Computed values

When an O atom (of a hydroxyl; neighbours Zn at 1.87 Å (which has 4 O), Zn at 1.93 Å (4 O); H at 0.989 Å; 0.99 Å from the defect) at interstitial H (charge +1; as a hydroxyl; nearest metals Zn at 2.4 Å, Zn at 2.5 Å, Zn at 2.7 Å, In at 3.1 Å and Ga at 3.4 Å) in InGaZnO4 (amorphous, low density, 5.53 g/cm³) is calculated with r2SCAN with half a core hole (remark: such values missed their lab check; a learned potential made the glass; includes a lasting rearrangement of the glass), the shift of the onset of the O K-edge absorption (relative to the same atom without the defect) is 1.73 eV and the shift of the centroid of the O K-edge absorption (relative to the same atom without the defect) is 1.67 eV.